1. rock-salt LaO [Fm-3m]: DFT (r2SCAN) average volume per atom 17.1 Å³/atom
2. tetragonal TlInSe$_2$ [#140]: hybrid DFT (HSE06) calculated lowest direct bandgap 1.10 eV; vs experiment: smallest direct gap = 1.36 eV (TlSe type, single crystal, forbidden direct transition, extrapolated to zero pressure, optical absorption)
3. ThZnPN [#166]: DFT (r2SCAN) formation energy per atom -1.35 eV atom⁻¹
4. MnNi5 [P2/m]: DFT (r2SCAN) ρ 8.71 g/cc, energy above the convex hull of competing phases 74 meV/atom, crystal binding energy relative to isolated atoms 4.48 eV atom⁻¹, density of states at the Fermi energy 0.82 per eV per atom
5. ilmenite NaSbO$_3$: DFT (r2SCAN) net spin moment 0.00 Bohr magnetons per atom
6. CdP$_2$H$_6$Br$_2$ [#63]: r²SCAN+D4 ρ 2.94 g/cc
7. Mg$_3$Ti$_2$O$_5$ [#164]: DFT (r2SCAN) average volume per atom 9.3 Å³/atom
8. PaAl$_4$ [#123]: DFT (r2SCAN) formation energy per atom -0.15 eV atom⁻¹